formula & symmetry & system & theory & remark & result \\
\hline
TiSn(BO3)2 & R-3 & - & r2SCAN & has imaginary modes & high-frequency dielectric constant 5.33; refr. index 2.31; birefringence δ 0.055; below-bandgap Fresnel reflectance 0.157; optical polarizability 15.7 Å³ per formula unit; highest longitudinal-optic (LO) polar mode frequency 1351 cm⁻¹ \\
CrSbS$_4$ & C2/m & at a temperature of 600 K & r2SCAN+rVV10 & - & phonon frequency at which cumulative κ$_{lat}$ reaches 50% of the total 68 cm⁻¹; phonon frequency at which cumulative κ$_{lat}$ reaches 90% of the total 148 cm⁻¹ \\